DFT results

| Compound | System | Method | Remark | Harmonic wavenumber [cm-1] |
|---|---|---|---|---|
| hydroxylated α-quartz SiO$_{2}$(10$\bar{1}$0) with 7.6 vicinal Si–OH per nm² | band of the Si-O stretch of OH bonded to Si (one mode per cell) at the reacting site before the step O-H* + SiMe3(NMe2) → O-SiMe3* + HNMe2, 1.3 nm² surface cell | PBEsol | such values missed their lab check in r2SCAN+rVV10; less sure, as it couples to atoms that were held | 889 |